First-principles data

rhombohedral La2Rh3Ga in No. 166, (0001) facet by the study of adsorption in HSE06+D4 (starting from r2SCAN's structures) → E_ads of CO (HSE06+D4) -2.92 eV
orthorhombic AgSn2Te3 in No. 71, (103) facet by the study of adsorption in HSE06+D4 (starting from r2SCAN+rVV10's structures) → E_ads of CO (HSE06+D4) -0.17 eV